Computed values

With transition-state theory on optB88-vdW//r2SCAN+rVV10, we obtain for the reaction O-H* + HfCl4 → O-HfCl3* + HCl at a full inhibitor layer of octylphosphonic acid (bound by OctPO3H2 + OH* → PC8H18O3* + H2O; 4.1 per nm²), less one molecule per cell, on amorphous SiO2 surface with an OH density of 4.1 nm⁻² (1.45 nm² surface unit cell, gas-phase pressure of 10 Pa) (remark: not checked against measurements; from a constrained structure, not a true saddle; one patch of a glass that a learned potential made; the reference layer relaxed to a lower form; the slab has a lower form; the top may be a constrained point on the way into the layer; with estimated vibrations) a log10 of the rate constant of the reaction from the adsorbed state in s⁻¹ (250 °C) of 7.2.
With transition-state theory on rev-vdW-DF2//r2SCAN+rVV10, we obtain for the reaction MoF6 → MoF5* + F* at a full inhibitor layer of butylphosphonic acid (bound by BuPO3H2 + OH* → PC4H10O3* + H2O; 5.4 per nm²) on amorphous Al2O3 surface with an OH density of 7.2 nm⁻² (1.11 nm² surface unit cell, gas-phase pressure of 10 Pa) (remark: not checked against measurements; from a constrained structure, not a true saddle; one patch of a glass that a learned potential made; the reference layer relaxed to a lower form; the slab has a lower form; with estimated vibrations) a log10 of the rate constant of the reaction from the adsorbed state in s⁻¹ (400 °C) of -34.2.